Simulation summary

Q: What does DFT-r2SCAN give for Cu3AsS4 (I-42m)?
A: The electronic DOS in a window of about ±0.4 eV centered on the Fermi energy is 0.178 states/eV per atom.

Task: estimate the DFT-PBEsol result for a vanadium-on-Ta substitution (site 3 of 3) in Ta5Mo4 (P-3m1) (1 in every 20 substituted).
Answer: electronic DOS in a window of about ±0.4 eV centered on the Fermi energy 0.795 states/eV per atom

Task: estimate the rSCAN result for ScPO3 (R3m).
Answer: calculated energy gap 3.99 eV

Q: What does DFT-HSE06 give for a (100)-oriented film of Ir2CoZn (approximately 9 Å thick, with Mn on the outermost Co sites) (remark: doubtful)?
A: The workfunction is 4.66 eV.

Task: estimate the DFT-PBEsol result for Fe6CoNi5 (P4/mmm).
Answer: a-axis length 3.502 Å and cell parameter along the c axis 10.53 Å

Task: estimate the PET-OMAD-S (machine-learned potential) result for the (001) surface of rock-salt TaC (Fm-3m) (6.7 Å film).
Answer: E_surf 1.66 J m-2
As measured, TaC (phase not stated) has a mean surface energy of 1.29 J/m² (1373 K).

Task: estimate the DFT-HSE06 result for a (11-20)-oriented CoPdNi2 surface (R3m) (slab thickness = 7.7 Å) (remark: doubtful: the run may have ended in a false, metastable or unconverged electronic or spin state).
Answer: electronic DOS in a window of about ±0.2 eV centered on the Fermi energy 0.237 states/eV per atom, spin polarization near the Fermi level -1.33 % and maximum site-projected spin moment 2.211 μB

Task: estimate the DFT-r2SCAN result for a Ru-on-Mn substitution (RuMn) in Mn3Pt (Pm-3m) (4.17% Ru doping) (remark: doubtful).
Answer: electronic DOS in a window of about ±0.4 eV centered on the Fermi energy 0.945 states/eV per atom, spin polarization near the Fermi level 13.06 % and maximum site-projected spin moment 3.488 μB